Si6CSn3Ge2 [Cm, #8]
functional: DFT (PBEsol)
remark: doubtful: it includes the strain energy of another functional's geometry
formation energy: 0.3 eV/atom

NbWS3Se [P3m1, #156], As(S) center (site 2 of 3), 1 in 12
functional: GFN1-xTB (tight binding)
density of states within about 0.4 eV of the Fermi level: 0.634 states/eV per atom

Ta3WN4 [P-6m2], Mo substituting for Ta (site 2 of 2), 1 in 12
functional: PET-MAD-S 1.6 (machine-learned potential)
substitution energy: 1.7 eV

Cd3Zn3S5Se [P3m1, #156], neutral V(Zn) center (site 1 of 3), 36-atom cell
functional: DFT (PBEsol)
mean outward shift of the defect site's first shell of neighbours: 0.030 Å
largest shift of a host atom: 0.149 Å

CoNiSi4(101) surface [P4/mmm, #123], 6.2 Å film
functional: DFT-LDA
remark: doubtful: it includes the strain energy of another functional's geometry
surface energy: 1.6 J/m2

hexagonal close-packed germanium(0001) surface, 5.0 Å film
functional: PW91
remark: doubtful: it includes the strain energy of another functional's geometry
surface energy: 0.3 J/m2
measured: Ge (Fd-3m): surface energy 1.06 J/m² ({111} implied)

CdSnI3Br [Cm, #8], 2D form, 1 layer
functional: rev-vdW-DF2
remark: doubtful
ionization energy: 6.0 eV

Ge4Bi3SbTe10 [Pm, #6]
functional: revPBE
remark: doubtful: it includes the strain energy of another functional's geometry
energy of mixing from Ge2Sb2Te5 and Ge2Bi2Te5 in the Cm structure: -0.304 meV/atom

HfZrSnSe6 [P3m1, #156], Sb(Se) center (site 1 of 6), 1 in 24
functional: DFT (PBE)
remark: doubtful: it includes the strain energy of another functional's geometry
substitution energy: 1.3 eV

Zr2AlN [P63/mmc], (10-10) surface, 14.1 Å film
functional: r2SCAN meta-GGA
remark: doubtful: it includes the strain energy of another functional's geometry
surface energy: 2.3 J/m2

Pt2GeSi, (001) film, about 7 Å thick (on the ordered crystal's own axes), with Pb for the outermost Ge
functional: optB88-vdW
theoretical band gap: 0.0 eV

GaSBr [Pmmn, #59], 2D form, 1 layer
functional: rev-vdW-DF2
electron affinity: 5.1 eV

HfZr5N6(100) surface [C2/m, #12], 20.7 Å film
functional: r2SCAN meta-GGA
work function: 2.0 eV

LaCe2Ir9 [R3m, #160]
functional: DFT (PBEsol)
remark: doubtful: the average over energy may be far from the value at the Fermi level itself, and can even change the other way
density of states within about 0.4 eV of the Fermi level: 1.329 states/eV per atom

molybdenum diphosphide(010) surface [Cmc2_1, #36], 16.8 Å film
functional: WC
density of states within about 0.2 eV of the Fermi level: 0.243 states/eV per atom

BaCaSi4 [C222_1, #20]
functional: PET-OMAD-S (machine-learned potential)
formation energy: -0.4 eV/atom

InScZnO4 [R3m, #160], neutral In(Zn) center, 49-atom cell, from the pure elements
functional: PET-OMat-S (machine-learned potential)
formation energy: 0.0 eV

Ga2PAs [P3m1, #156], neutral V(Ga) center (site 5 of 6), 36-atom cell, from the pure elements
functional: DFT (PBEsol)
formation energy: 4.2 eV

KLaRuO4 [I4mm], under +3% of biaxial strain in the (001) plane
functional: DFT (PBEsol)
lattice constant a: 3.970 Å
lattice constant c: 12.27 Å

3C-silicon carbide(110) surface [F-43m, #216], 9.3 Å film, hydrogen-capped
functional: PBE+D3(BJ)
ionization energy: 5.1 eV

TiNbSi2(100) surface [Immm, #71], 5.4 Å film
functional: DFT (PBE)
density of states within about 0.2 eV of the Fermi level: 0.896 states/eV per atom

TiMo3C2Si2 [P3m1], Fe substituting for Mo (site 2 of 3), 8.33% Fe
functional: DFT (PBEsol)
density of states within about 0.4 eV of the Fermi level: 0.529 states/eV per atom
spin polarisation near the Fermi level: -1.87 %
net spin moment of the cell: 1.27 μB
largest spin moment on one atom: 0.973 μB

MgZnO2(11-20) surface [P3m1, #156], 8.2 Å film
functional: DFT-LDA
ionization energy: 6.0 eV

Cd3HgSe2Te2 [P3m1, #156], neutral V(Cd) center (site 3 of 3), 32-atom cell, from the pure elements
functional: DFT-LDA
formation energy: 2.3 eV

CoNi3Si8 [Pmmm, #47], Fe(Ni) center (site 1 of 2), 1 in 6
functional: DFT (PBE)
lattice constant a: 3.797 Å
lattice constant b: 5.406 Å
lattice constant c: 7.636 Å
mean distance from the doped site to its 8 nearest neighbours: 2.314 Å
change in volume per atom: -0.852 %

TiWCN [P3m1, #156]
functional: DFT (PBE)
lattice constant a: 2.917 Å
lattice constant c: 5.612 Å

cesium hexafluorosilicate(110) surface [Fm-3m, #225], 12.5 Å film
functional: DFT (PBEsol)
ionization energy: 7.8 eV

In6Ga2PAs7 [Pm, #6], neutral Li(i) center, 32-atom cell, from the pure elements
functional: DFT (PBEsol)
remark: doubtful
formation energy: -0.3 eV

InAlP2 [P3m1, #156]
functional: DFT (PBEsol)
formation energy: -0.4 eV/atom

CdZnSe2(11-20) surface [P3m1, #156], 4.1 Å film
functional: DFT-LDA
surface energy: 0.4 J/m2

InGa2PAs2(11-20) surface [P3m1, #156], 10.3 Å film
functional: RPBE
ionization energy: 4.9 eV

Sb2Se3 [Pnma], sheet, 1 layer
functional: HSEsol
theoretical smallest direct gap: 1.339 eV
measured: bulk Sb2Se3 (Pnma): smallest direct gap 1.22 eV